Task: estimate the r²SCAN result for Y3Mg3PdZn2 [P-62m].
Answer: reflectivity at 450 nm 46 %, reflectivity at 550 nm 68 %, reflectivity at 633 nm 68 % and reflectivity at 650 nm 65 %

Task: estimate the r²SCAN result for Al$_3$CuNb$_3$Si$_2$ [P$\bar{6}$2m].
Answer: reflectivity at 450 nm 44 %, reflectivity at 550 nm 46 %, reflectivity at 633 nm 58 % and reflectivity at 650 nm 57 %

Task: estimate the r²SCAN result for Pd4Cu3Ge2 [C2/m].
Answer: reflectivity at 450 nm 45 %, reflectivity at 550 nm 51 %, reflectivity at 633 nm 61 % and reflectivity at 650 nm 63 %

Q: What does r²SCAN give for Zn$_8$AuMg$_3$ [R3m]?
A: The reflectivity at 450 nm is 78 %, the reflectivity at 550 nm is 77 %, the reflectivity at 633 nm is 76 % and the reflectivity at 650 nm is 75 %.

Task: estimate the r²SCAN result for Ba2InAl [Imm2].
Answer: reflectivity at 450 nm 45 %, reflectivity at 550 nm 48 %, reflectivity at 633 nm 48 % and reflectivity at 650 nm 48 %

Task: estimate the r²SCAN result for IrY$_4$SeS$_2$ [P2/m].
Answer: reflectivity at 450 nm 35 %, reflectivity at 550 nm 28 %, reflectivity at 633 nm 20 % and reflectivity at 650 nm 20 %

Task: estimate the r²SCAN result for Ni3CuGa2 [P-3m1].
Answer: reflectivity at 450 nm 40 %, reflectivity at 550 nm 51 %, reflectivity at 633 nm 56 % and reflectivity at 650 nm 56 %

Q: What does r²SCAN give for Rh2AgB [R3m]?
A: The reflectivity at 450 nm is 47 %, the reflectivity at 550 nm is 53 %, the reflectivity at 633 nm is 59 % and the reflectivity at 650 nm is 60 %.

Task: estimate the r²SCAN result for Mg3InSn4 [P4/mmm].
Answer: reflectivity at 450 nm 80 %, reflectivity at 550 nm 82 %, reflectivity at 633 nm 82 % and reflectivity at 650 nm 82 %

Q: What does r²SCAN give for Zn$_{11}$RhHf [C2/m]?
A: The reflectivity at 450 nm is 52 %, the reflectivity at 550 nm is 54 %, the reflectivity at 633 nm is 56 % and the reflectivity at 650 nm is 58 %.

Task: estimate the r²SCAN result for Ga$_2$CuRh$_3$Mg$_3$ [P$\bar{6}$2m].
Answer: reflectivity at 450 nm 50 %, reflectivity at 550 nm 52 %, reflectivity at 633 nm 56 % and reflectivity at 650 nm 57 %

Task: estimate the r²SCAN result for Ca2LaSi6 [P6/mmm].
Answer: reflectivity at 450 nm 42 %, reflectivity at 550 nm 58 %, reflectivity at 633 nm 70 % and reflectivity at 650 nm 71 %

Task: estimate the r²SCAN result for V4C2PS [P-6m2].
Answer: reflectivity at 450 nm 43 %, reflectivity at 550 nm 52 %, reflectivity at 633 nm 50 % and reflectivity at 650 nm 50 %

Q: What does r2SCAN+rVV10 give for Bi$_4$Ca [C2/c]?
A: The reflectivity at 450 nm is 63 %, the reflectivity at 550 nm is 64 %, the reflectivity at 633 nm is 64 % and the reflectivity at 650 nm is 64 %.

Task: estimate the r²SCAN result for PtPdBa [Imma].
Answer: reflectivity at 450 nm 42 %, reflectivity at 550 nm 55 %, reflectivity at 633 nm 54 % and reflectivity at 650 nm 54 %

Q: What does r²SCAN give for Rh$_7$La$_3$Sb$_4$ [C2/m]?
A: The reflectivity at 450 nm is 45 %, the reflectivity at 550 nm is 50 %, the reflectivity at 633 nm is 52 % and the reflectivity at 650 nm is 52 %.

Q: What does r²SCAN give for Sr2Rh3IrSn4 [P-4m2]?
A: The reflectivity at 450 nm is 46 %, the reflectivity at 550 nm is 55 %, the reflectivity at 633 nm is 57 % and the reflectivity at 650 nm is 60 %.

Task: estimate the r²SCAN result for GaCo$_4$S$_8$ [F$\bar{4}$3m].
Answer: reflectivity at 450 nm 41 %, reflectivity at 550 nm 42 %, reflectivity at 633 nm 42 % and reflectivity at 650 nm 42 %

Task: estimate the r²SCAN result for LaIn2Pb [P4/mmm].
Answer: reflectivity at 450 nm 61 %, reflectivity at 550 nm 71 %, reflectivity at 633 nm 74 % and reflectivity at 650 nm 73 %

Task: estimate the r²SCAN result for AlGa$_2$Au$_4$Ca [R$\bar{3}$m].
Answer: reflectivity at 450 nm 67 %, reflectivity at 550 nm 69 %, reflectivity at 633 nm 67 % and reflectivity at 650 nm 68 %

Task: estimate the r²SCAN result for MgLaCa$_2$ [P4mm].
Answer: reflectivity at 450 nm 56 %, reflectivity at 550 nm 61 %, reflectivity at 633 nm 67 % and reflectivity at 650 nm 67 %

Task: estimate the r²SCAN result for In$_5$Au$_2$Y$_4$ [P2/m].
Answer: reflectivity at 450 nm 50 %, reflectivity at 550 nm 53 %, reflectivity at 633 nm 55 % and reflectivity at 650 nm 55 %

Task: estimate the r²SCAN result for Y2ZrN3 [I4/mmm].
Answer: reflectivity at 450 nm 19 %, reflectivity at 550 nm 7 %, reflectivity at 633 nm 10 % and reflectivity at 650 nm 27 %

Task: estimate the r²SCAN result for CuPtZrHf [Amm2].
Answer: reflectivity at 450 nm 43 %, reflectivity at 550 nm 53 %, reflectivity at 633 nm 57 % and reflectivity at 650 nm 58 %

Task: estimate the r²SCAN result for Al$_2$AuPd$_3$ [P2$_1$/m].
Answer: reflectivity at 450 nm 48 %, reflectivity at 550 nm 56 %, reflectivity at 633 nm 64 % and reflectivity at 650 nm 66 %

Task: estimate the r²SCAN result for EuGe2-type calcium disilicide.
Answer: reflectivity at 450 nm 39 %, reflectivity at 550 nm 46 %, reflectivity at 633 nm 44 % and reflectivity at 650 nm 44 %

Task: estimate the r²SCAN result for PdRh$_2$Si$_2$ [P4/mbm].
Answer: reflectivity at 450 nm 37 %, reflectivity at 550 nm 35 %, reflectivity at 633 nm 50 % and reflectivity at 650 nm 53 %

Q: What does r²SCAN give for AlGaHf [Cmmm]?
A: The reflectivity at 450 nm is 54 %, the reflectivity at 550 nm is 54 %, the reflectivity at 633 nm is 53 % and the reflectivity at 650 nm is 53 %.

Task: estimate the r²SCAN result for PtNi$_3$Ca$_2$Sb$_4$ [P$\bar{4}$m2].
Answer: reflectivity at 450 nm 38 %, reflectivity at 550 nm 40 %, reflectivity at 633 nm 50 % and reflectivity at 650 nm 52 %

Task: estimate the r²SCAN result for Mg2Au3Al2 [C2/m].
Answer: reflectivity at 450 nm 68 %, reflectivity at 550 nm 65 %, reflectivity at 633 nm 66 % and reflectivity at 650 nm 67 %

Task: estimate the r²SCAN result for Al$_2$Ga$_5$Zn$_4$ [Immm].
Answer: reflectivity at 450 nm 87 %, reflectivity at 550 nm 86 %, reflectivity at 633 nm 85 % and reflectivity at 650 nm 85 %

Task: estimate the r²SCAN result for In$_2$ScS$_4$ [Imma].
Answer: reflectivity at 450 nm 24 %, reflectivity at 550 nm 15 %, reflectivity at 633 nm 12 % and reflectivity at 650 nm 13 %